Simulation summary

KCdIrH6 (F-43m) by BLYP+D3(BJ)+SOC (remark: doubtful: the cell is unstable against strain in DFT) => elastic constant C11 80.97 GPa, elastic constant C12 31.36 GPa, elastic constant C44 -9.18 GPa
CaZn2SnSi (I-4m2) by SevenNet-0 (machine-learned potential) (remark: doubtful: the cell is unstable against strain in DFT) => elastic constant C11 60.92 GPa, elastic constant C12 67.20 GPa, elastic constant C13 58.95 GPa, elastic constant C33 92.66 GPa, elastic constant C44 4.16 GPa
LuScCu2O2Se2 (P4mm) by MACE-MPA-0 (machine-learned potential) => elastic constant C11 138.5 GPa, elastic constant C12 28.53 GPa, elastic constant C13 33.43 GPa, elastic constant C33 68.02 GPa, elastic constant C44 -43.50 GPa
LiGeP2 (I-42d) by PBEsol (remark: doubtful: the cell is unstable against strain in DFT) => elastic constant C11 18.78 GPa, elastic constant C12 82.25 GPa, elastic constant C13 37.43 GPa, elastic constant C33 44.54 GPa, elastic constant C44 -10.73 GPa
Fe2Co3Sn (P-3m1) by SevenNet-l3i5 (machine-learned potential) => elastic constant C11 257.1 GPa, elastic constant C12 135.6 GPa, elastic constant C13 110.5 GPa, elastic constant C33 270.7 GPa, elastic constant C44 18.73 GPa
Zr4V2C3 (P31m) by PBEsol (remark: doubtful: the cell is unstable against strain in DFT) => elastic constant C11 311.9 GPa, elastic constant C12 63.42 GPa, elastic constant C13 58.67 GPa, elastic constant C33 227.7 GPa, elastic constant C44 -17.41 GPa
K7TaO6 (R3) by MACE-MPA-0+D3(BJ) (machine-learned potential) (remark: doubtful: the cell is unstable against strain in DFT) => elastic constant C11 -10.14 GPa, elastic constant C12 92.87 GPa, elastic constant C13 29.94 GPa, elastic constant C33 64.22 GPa, elastic constant C44 12.42 GPa
YTaSb (P4/nmm) by PET-MAD-S 1.6 (machine-learned potential) => elastic constant C11 113.0 GPa, elastic constant C12 137.2 GPa, elastic constant C13 52.18 GPa, elastic constant C33 179.3 GPa, elastic constant C44 48.72 GPa
LiBeP (P-6m2) by PBEsol (remark: doubtful: the cell is unstable against strain in DFT) => elastic constant C11 34.56 GPa, elastic constant C12 223.7 GPa, elastic constant C13 -15.08 GPa, elastic constant C33 161.2 GPa, elastic constant C44 -32.55 GPa
Ir2Zn3 (R-3m) by PET-MAD-S 1.6 (machine-learned potential) => elastic constant C11 277.9 GPa, elastic constant C12 137.8 GPa, elastic constant C13 109.9 GPa, elastic constant C33 259.7 GPa, elastic constant C44 33.08 GPa
CaPt2BP (I4mm) by PET-OMat-S (machine-learned potential) (remark: doubtful: the cell is unstable against strain in DFT) => elastic constant C11 89.76 GPa, elastic constant C12 234.7 GPa, elastic constant C13 116.7 GPa, elastic constant C33 223.5 GPa, elastic constant C44 65.77 GPa
Zr2AgAl2 (P4/mbm) by EAM (force field) (remark: doubtful: it relaxed to a cell whose proportions differ from the given one's by over 8%) => elastic constant C11 88.76 GPa, elastic constant C12 94.36 GPa, elastic constant C13 98.28 GPa, elastic constant C33 114.0 GPa, elastic constant C44 40.89 GPa